Task: estimate the HSE06 hybrid DFT result for SrGa2S4(010) surface (space group Fddd) (S termination above 2 Sr, from the bulk band edges).
Answer: IP 5.7 eV

Q: What does r2SCAN meta-GGA give for SrCu2(SeO3)2Cl2(100) surface (space group P21) (O termination above SrSeCl, from the bulk band edges)?
A: The IP is 6.9 eV.

Q: What does HSE06 hybrid DFT give for Gd2Ti2O7(111) surface (space group C2/m) (O termination above GdO, from the bulk band edges)?
A: The IP is 7.1 eV.

Task: estimate the r2SCAN meta-GGA result for YCu2O4(110) surface (space group I41/a) (O termination above 2 Cu, from the bulk band edges).
Answer: IP 5.7 eV

Q: What does r2SCAN meta-GGA give for BiAlO4(010) surface (space group Cmmm) (O termination above BiAlO2, from the bulk band edges)?
A: The IP is 8.1 eV.

Q: What does HSE06 hybrid DFT give for ordered W0.25Mo0.75SeS(0001) surface (space group P3m1) (Se termination above Mo, Se, Se, Mo, Se, S and W, from the bulk band edges)?
A: The IP is 5.5 eV.

Task: estimate the r2SCAN+rVV10 result for C28H28Cu2I2N6S2(01-1) surface (space group P-1) (2 H (out of C2H2) termination above 2 C (out of C2H2) and C2H2, from the bulk band edges).
Answer: IP 4.3 eV

Q: What does HSE06 hybrid DFT give for LiNb13O33(100) surface (space group C2/m) (a half layer of O termination above Nb, O, a half layer of O, NbO, O, a half layer of O and NbO2, from the bulk band edges)?
A: The IP is 6.9 eV.

Task: estimate the r2SCAN+rVV10 result for the (001) surface of Na(H3PO4)(HSO4) (space group P21) (ending in O over Na, from the bulk band edges).
Answer: IP 7.9 eV

Q: What does r2SCAN meta-GGA give for Ba2ZnF6(110) surface (space group Cmce) (F termination above Ba, from the bulk band edges)?
A: The IP is 6.5 eV.

Task: estimate the r2SCAN meta-GGA result for the (110) surface of Cu2MgSnSe4 (space group I-4) (ending in Se over CuSn, from the bulk band edges).
Answer: IP 5.2 eV

Q: What does r2SCAN+U give for the (01-1) surface of Y2V2O7 (space group P-1) (ending in O over 2 V, from the bulk band edges)?
A: The IP is 5.4 eV.

Task: estimate the HSE06 hybrid DFT result for CdAsP(011) surface (space group I212121) (a half layer of Cd termination above As, from the bulk band edges).
Answer: IP 4.3 eV

Q: What does r2SCAN+U give for Ca3NiMnO6(10-11) surface (space group R-3c) (O termination above CaNi, from the bulk band edges)?
A: The IP is 5.1 eV.

Q: What does r2SCAN+rVV10 give for ordered MgTe0.75S0.25(110) surface (space group Pmn21) (MgS termination above MgTe, from the bulk band edges)?
A: The IP is 6.0 eV.

Q: What does r2SCAN+U give for the (001) surface of BaCoP2O7 (space group P-1) (ending in BaO over PO2, from the bulk band edges)?
A: The IP is 5.8 eV.